First-principles data

According to r2SCAN+U, Cs2BiCl6 (Fm-3m) has a density of 3.87 g/cm3, an energy relative to competing phases of 17 meV/atom and a DOS at EF of 0.56 per eV per atom.
At the r2SCAN level, Ni3GeH (Pm-3m) shows a density of 8.93 g/cm3, an energy relative to competing phases of 23 meV/atom, a cohesive energy of 4.22 eV/atom and a DOS at EF of 0.72 per eV per atom.
According to r2SCAN+rVV10, Bi2ScGaO6 (Cm) has a density of 7.89 g/cm3 and a cohesive energy of 5.06 eV/atom.
At the r2SCAN level, Cu3MgO4 (P-1) shows a density of 5.90 g/cm3 and a cohesive energy of 4.34 eV/atom.
According to r2SCAN+rVV10, Na2HgO2 (I4/mmm) has a density of 6.19 g/cm3, an energy relative to competing phases of -146 meV/atom and a cohesive energy of 2.97 eV/atom.
According to r2SCAN, Ce1 Co1 In4 Mg1 (P4/mmm) has a density of 7.07 g/cm3, an energy relative to competing phases of 67 meV/atom, a cohesive energy of 3.14 eV/atom and a DOS at EF of 0.40 per eV per atom.
Measurements on CuInS2 (I-42d) find a density of 4.8 g/cm³ (roquesite, given as specific gravity). According to r2SCAN, chalcopyrite CuInS2 (I-42d) has a density of 4.75 g/cm3, an energy relative to competing phases of -57 meV/atom and a cohesive energy of 3.69 eV/atom.
At the r2SCAN level, Ga1 Mg1 Sc1 (Cmcm) shows a density of 3.60 g/cm3, an energy relative to competing phases of 86 meV/atom, a cohesive energy of 3.25 eV/atom and a DOS at EF of 0.65 per eV per atom.
According to r2SCAN, B1 Ir3 La1 Pb1 (P6/mmm) has a density of 14.81 g/cm3, an energy relative to competing phases of 72 meV/atom, a cohesive energy of 6.22 eV/atom and a DOS at EF of 0.39 per eV per atom.
According to r2SCAN, Ni1 Sn1 Th1 (Pnma) has a density of 10.34 g/cm3, a cohesive energy of 5.21 eV/atom and a DOS at EF of 0.362 per eV per atom.
At the r2SCAN level, B2 Co1 Mn1 (Pmn21) shows a density of 7.02 g/cm3, an energy relative to competing phases of 43 meV/atom, a cohesive energy of 5.42 eV/atom and a DOS at EF of 0.27 per eV per atom.
According to r2SCAN+U, Sr2NiIrO6 (P21/c) has a density of 7.12 g/cm3.
According to PBE, LiSrCa2 (F-43m) has a density of 1.77 g/cm3, an energy relative to competing phases of 91 meV/atom, a cohesive energy of 1.68 eV/atom and a DOS at EF of 1.09 per eV per atom.
According to r2SCAN+U+rVV10, Ruddlesden–Popper Sr3V2O7 (I4/mmm) has a density of 5.29 g/cm3 and an energy relative to competing phases of 1 meV/atom.
At the r2SCAN level, Am2 C1 N2 O2 (P-3m1) shows a density of 8.71 g/cm3, an energy relative to competing phases of -64 meV/atom and a cohesive energy of 5.86 eV/atom.
As measured, TiO2 (phase not stated) has a cohesive energy of 458 kcal/mol (experimental atomization energy). As measured, TiO2 (tetragonal) has a density of 4.25 g/cm³ (theoretical (fully dense)). At the r2SCAN level, titania (P42/nmc) shows a density of 4.49 g/cm3, an energy relative to competing phases of 121 meV/atom and a cohesive energy of 6.66 eV/atom.
According to r2SCAN, delafossite LuAgO2 (R-3m) has a density of 8.31 g/cm3, an energy relative to competing phases of -4 meV/atom and a cohesive energy of 5.66 eV/atom.
According to r2SCAN+U, Co1 F6 Nb1 (P-1) has a density of 3.99 g/cm3 and an energy relative to competing phases of 39 meV/atom.
According to r2SCAN, TiCuSi2 (P4/nmm) has a density of 5.12 g/cm3, a cohesive energy of 4.91 eV/atom and a DOS at EF of 0.47 per eV per atom.
At the optB86b-vdW level, I6 In2 Zr1 (I4/m) shows a density of 5.17 g/cm3 and an energy relative to competing phases of 26 meV/atom.
At the r2SCAN level, Ge3 V5 (I4/mcm) (ISPIN = 1) shows a density of 7.21 g/cm3, a cohesive energy of 4.79 eV/atom and a DOS at EF of 0.532 per eV per atom.
At the r2SCAN level, Ca2 Cu2 Ge3 Zn1 (P21/m) shows a density of 5.40 g/cm3, an energy relative to competing phases of 18 meV/atom, a cohesive energy of 3.61 eV/atom and a DOS at EF of 0.35 per eV per atom.
According to PBEsol, Cd1 Co4 Sn1 Ti2 (R-3m) has a density of 8.77 g/cm3 and a DOS at EF of 0.32 per eV per atom.
According to PBEsol, Ru1 Ti2 Zr1 (P4/nmm) has a density of 7.18 g/cm3 and a DOS at EF of 0.90 per eV per atom.